compound, case, method, remark, result
gaseous GeMe(SiH3), name: methyl(silyl)germanium, G0W0@ωB97X-D3(BJ)//ωB97X-D3(BJ), -, "BE of occupied level 1 (levels counted from the highest, degeneracies grouped) 8.3 eV; BE of occupied level 2 (levels counted from the highest, degeneracies grouped) 10.1 eV; BE of occupied level 3 (levels counted from the highest, degeneracies grouped) 12.3 eV; BE of occupied level 4 (levels counted from the highest, degeneracies grouped) 14.3 eV; BE of occupied level 5 (levels counted from the highest, degeneracies grouped) 15.5 eV; BE of occupied level 6 (levels counted from the highest, degeneracies grouped) 17.9 eV"
gaseous BBr3(CO), name: tribromo(carbonyl)boron, G0W0@ωB97X-D3(BJ)//ωB97X-D3(BJ), -, "BE of occupied level 1 (levels counted from the highest, degeneracies grouped) 10.2 eV; BE of occupied level 2 (levels counted from the highest, degeneracies grouped) 10.7 eV; BE of occupied level 3 (levels counted from the highest, degeneracies grouped) 11.0 eV; BE of occupied level 4 (levels counted from the highest, degeneracies grouped) 11.3 eV; BE of occupied level 5 (levels counted from the highest, degeneracies grouped) 13.7 eV; BE of occupied level 6 (levels counted from the highest, degeneracies grouped) 15.1 eV"
gaseous Mg(CF3)Cl, name: chloro(trifluoromethyl)magnesium, G0W0@ωB97X-D3(BJ)//ωB97X-D3(BJ), -, "BE of occupied level 1 (levels counted from the highest, degeneracies grouped) 11.3 eV"
gaseous GeFCl, name: chlorofluorogermylene, G0W0@ωB97X-D3(BJ)//ωB97X-D3(BJ), -, "BE of occupied level 1 (levels counted from the highest, degeneracies grouped) 11.1 eV; BE of occupied level 2 (levels counted from the highest, degeneracies grouped) 12.1 eV; BE of occupied level 3 (levels counted from the highest, degeneracies grouped) 12.2 eV; BE of occupied level 4 (levels counted from the highest, degeneracies grouped) 14.6 eV; BE of occupied level 5 (levels counted from the highest, degeneracies grouped) 15.0 eV; BE of occupied level 6 (levels counted from the highest, degeneracies grouped) 15.2 eV"
gaseous TaF5(NH3), name: amminepentafluorotantalum, G0W0@ωB97X-D3(BJ)//ωB97X-D3(BJ), not checked against measurements, "BE of occupied level 1 (levels counted from the highest, degeneracies grouped) 13.9 eV; BE of occupied level 2 (levels counted from the highest, degeneracies grouped) 14.1 eV; BE of occupied level 3 (levels counted from the highest, degeneracies grouped) 14.8 eV; BE of occupied level 4 (levels counted from the highest, degeneracies grouped) 15.3 eV; BE of occupied level 5 (levels counted from the highest, degeneracies grouped) 15.6 eV; BE of occupied level 6 (levels counted from the highest, degeneracies grouped) 16.4 eV"
gaseous CF2BrCF2Br, "name: 1,2-dibromotetrafluoroethane", G0W0@ωB97X-D3(BJ)//ωB97X-D3(BJ), -, "BE of occupied level 1 (levels counted from the highest, degeneracies grouped) 11.5 eV; BE of occupied level 2 (levels counted from the highest, degeneracies grouped) 11.7 eV; BE of occupied level 3 (levels counted from the highest, degeneracies grouped) 11.8 eV; BE of occupied level 4 (levels counted from the highest, degeneracies grouped) 12.0 eV; BE of occupied level 5 (levels counted from the highest, degeneracies grouped) 13.0 eV; BE of occupied level 6 (levels counted from the highest, degeneracies grouped) 14.6 eV"
gaseous NbH4, name: niobium tetrahydride, G0W0@ωB97X-D3(BJ)//ωB97X-D3(BJ), not checked against measurements, "BE of occupied level 1 (levels counted from the highest, degeneracies grouped) 8.4 eV; BE of occupied level 2 (levels counted from the highest, degeneracies grouped) 11.3 eV; BE of occupied level 3 (levels counted from the highest, degeneracies grouped) 11.6 eV; BE of occupied level 4 (levels counted from the highest, degeneracies grouped) 12.1 eV"
gaseous CoHCl, name: chlorohydridocobalt, G0W0@ωB97X-D3(BJ)//ωB97X-D3(BJ), not checked against measurements, "BE of occupied level 1 (levels counted from the highest, degeneracies grouped) 11.2 eV; BE of occupied level 2 (levels counted from the highest, degeneracies grouped) 11.4 eV; BE of occupied level 3 (levels counted from the highest, degeneracies grouped) 11.4 eV; BE of occupied level 4 (levels counted from the highest, degeneracies grouped) 11.4 eV; BE of occupied level 5 (levels counted from the highest, degeneracies grouped) 11.4 eV; BE of occupied level 6 (levels counted from the highest, degeneracies grouped) 12.5 eV"